First-principles data

| crystal | space group | case | theory | remark | result |
|---|---|---|---|---|---|
| low-density a-InGaZnO<sub>4</sub> (ρ = 4.75 g/cm³) | - | O atom (neighbours Zn at 1.89 Å (which has 3 O), Zn at 1.96 Å (4 O), In at 2.08 Å (3 O); 4.04 Å from the defect) at an O vacancy (charge +1; the missing O was bonded to 2 In and 1 Zn; nearest metals In at 2.1 Å, Zn at 2.5 Å, In at 2.5 Å, Ga at 3.1 Å and Ga at 3.6 Å) | HSE06 on r²SCAN geometries | not checked against measurements; a learned potential made the glass; this form is never the stable one in HSE06 | one-third of the trace of the ¹⁷O hyperfine tensor -54.7 MHz; ¹⁷O HFC tensor principal value of least magnitude -42.8 MHz; intermediate-magnitude principal value of the ¹⁷O hyperfine tensor -43.1 MHz; largest-magnitude principal value of the ¹⁷O hyperfine tensor -78.1 MHz |
| gas-phase ion-pair formation e⁻ + WEtF5 → WF5⁻ + C2H5⁺ + e⁻ | - | - | ωB97M-V//ωB97X-D3(BJ) | not checked against measurements | thermodynamic threshold (T = 0 K) 7.49 eV |
| a Ge dangling bond (backed by two Ge and one O) near the interface of HfO2 on Ge(001) | - | 0.3 Å into the Ge from interface 2, the lower (001) face of Ge against HfO2 | hybrid DFT (HSE06) | one site in one model; this method failed its lab check on Si and SiC | vertical CTL (0 → -1) referenced to the Ge VBM 0.49 eV; E<sub>rel</sub> (q: 0 → -1, after the vertical transition) 0.46 eV; total mass-weighted displacement, 0/-1 4.6 amu^½ Å |
| B<sub>2</sub>H<sub>6</sub> on a (2×2)-O overlayer at hcp hollows on Ru(0001), θ_O = 1/4 ML | - | undissociated, 0.99 molecules/nm² | r²SCAN+rVV10 | at best metastable, as a reacted form is lower in r2SCAN+rVV10 | distortion energy of the surface on adsorption 0.04 eV; energy cost of distorting the adsorbate from its free geometry to its adsorbed geometry 0.19 eV; interaction energy (E<sub>int</sub>) of the distorted fragments, adsorbate and surface -1.10 eV; nonlocal dispersion contribution to the adsorption energy -0.31 eV |
| Si<sub>0.5</sub>Ge<sub>0.5</sub>(100)-(2×1) with the dangling bond of every dimer atom saturated by one H | - | Si atom (in Cl2Si; bonded to 2 Cl, and to Si and Ge of the surface) of reacted SiCl2 (inserted into a surface Ge-Si bond), areal coverage of 0.82 per square nanometer | r²SCAN on r²SCAN+rVV10 geometries | one random arrangement of the alloy; other products may be lower | ground-state Bader charge of Si 1.36 e; QTAIM charge of Si in the presence of the core hole, including the hole's charge 0.57 e; screening electrons gained by the adsorbate with the core hole (Bader count, which overstates charge transfer) 1.16 |
| interstitial C at the Σ7 (321)[-111] symmetric tilt grain boundary in CsCl-type NiAl | - | solute coverage 3.26 atoms/nm² | LAK + Landauer transport | the same calculation in r2SCAN missed its lab check on pure metals' clean boundaries; may not be converged | Δγ<sub>GB</sub> (specific resistance change from the clean GB) 0.082 fΩ m²; ASR (area-specific resistance) 0.872 fΩ m²; mean electron reflectivity 47.6 %; area-normalized Landauer conductance 0.5461 ×10¹⁵ S/m² |
| indium gallium oxide (amorphous, 3 In per 1 Ga) | - | O atom (bonded to 1 In and 2 Ga at 1.90 to 2.12 Å), quenched sample no. 1, free of defects | DFT (r2SCAN) | such values missed their lab check; a learned potential made the glass | ¹⁷O quadrupolar coupling constant C_Q 4.69 MHz; quadrupolar asymmetry 0.49 |
| free-standing Hf<sub>0.5</sub>Zr<sub>0.5</sub>O<sub>2</sub> slab (parent phase: monoclinic P21/c, orientation: (-111), cation layers: 5) | - | Hf/Zr alternating plane by plane, after adsorption of 4 HF per side per 44 Å² cell | r²SCAN+rVV10 | not checked against measurements; sensitive to the arrangement of H | mean bond length of F bound to 1 cation (at the face with the higher vacuum level) 2.06 Å; mean Bader charge of F bound to 1 cation (at the face with the higher vacuum level) -0.78 e; mean cation–F bond length for 2-coordinate F on the higher-vacuum-level side 2.19 Å; average partial charge (Bader) of F with cation coordination number 2 at the higher-vacuum-level termination -0.77 e; mean cation–F bond length for 3-coordinate F on the higher-vacuum-level side 2.21 Å; average partial charge (Bader) of F with cation coordination number 3 at the higher-vacuum-level termination -0.78 e |
| zinc-blende GaP | F-43m | interstitial As | r²SCAN with HSE06 band edges | a lower state may be missing; such peaks were too low in GaN | PL band maximum ħω_max for radiative capture of a VBM hole in charge state -1 1.09 eV |
| NO* → N* + O* on Al-terminated RuAl(100) | - | - | r²SCAN+rVV10//rev-vdW-DF2 | not checked against measurements | ΔE of reaction with adsorbates at infinite separation -1.76 eV |
| aqueous [SbCl(OH)<sub>3</sub>]⁻ ion | - | disphenoidal geometry, multiplicity 1 | B3LYP-D4/C-PCM with no outer waters | - | maximum harmonic vibrational wavenumber 3763 cm-1 |
| β-trisilicon tetranitride | - | C interstitial, charge -1, spin 1/2, about Cs symmetry, nucleus: N with 3 Si at 1.69 to 1.78 Å, 2.48 Å from the atom with the most spin, mean of 2 alike | hybrid DFT (HSE06) | - | ¹⁴N A-tensor eigenvalue of smallest magnitude -0.11 MHz; ¹⁴N principal hyperfine coupling constant (middle by magnitude) -0.26 MHz; largest-magnitude principal component of the nitrogen-14 hyperfine interaction 5.91 MHz; core contribution to A<sub>iso</sub>(¹⁴N) -1.78 MHz |
| H-terminated Si(100)-(2×1) (one H per dimer atom) | - | band of the Si-H stretch of SiH bonded to three Si (one mode per cell) at the reacting site after the step Si-H* + MoO2Cl2 → Si-MoO2Cl* + HCl, computational cell 1.2 nm² in area | r²SCAN+rVV10 | the product may have lower forms | average interatomic distance in the bonds that stretch 1.488 Å; longitudinal interatomic force constant (Cartesian IFC) of the bond 16.5 eV/Å² |
| reaction Rh(C2H4)(Cp)* → Rh(Cp)* + C2H4* on Al/Rh-terminated RhAl(110) | - | - | optB88-vdW//rev-vdW-DF2 | the same calculation in rev-vdW-DF2 missed its lab check; no saddle, as the path falls straight to the products | activation energy along the proposed path, from the adsorbed reactant 0.56 eV |
| near-interface carbon interstitial in SiO<sub>2</sub>/4H-SiC(1-100) | - | 1.1 Å into the amorphous SiO2 from interface 1, bonded to 1 C + 1 O at charge +2, bonded to 1 O + 2 Si at charge -2, Fermi level at the VBM of 4H-SiC, against graphite | hybrid DFT (HSE06) | one site in one model; includes a wider rearrangement of the stack; the defect moves or rebonds away from this site; not checked against measurements | formation energy of the +2 charge state 1.36 eV; formation energy of the -2 charge state 9.98 eV |
| a Ge vacancy near the interface of pseudomorphic Si0.5Ge0.5 on Si(001) | - | 4.9 Å into the Si0.5Ge0.5 from interface 1, at a site bonded to 2 Ge + 2 Si | TASK | one site in one model; the same calculation in HSE06 missed its lab check | (0/-1) charge transition level above the VBM of Si<sub>0.5</sub>Ge<sub>0.5</sub> 0.27 eV; (-1/-2) charge transition level above the VBM of Si<sub>0.5</sub>Ge<sub>0.5</sub> 0.31 eV |